DFT results

half-Heusler BiRhZr, conduction-band electrons / HSE06 + SOC / Seebeck coefficient (1e+18 cm⁻³ doping, 900 K) -749 μV K⁻¹ / Seebeck coefficient (1e+19 cm⁻³ doping, 900 K) -588 μV K⁻¹ / Seebeck coefficient (1e+20 cm⁻³ doping, 900 K) -390 μV K⁻¹ / Seebeck coefficient (1e+21 cm⁻³ doping, 900 K) -196 μV K⁻¹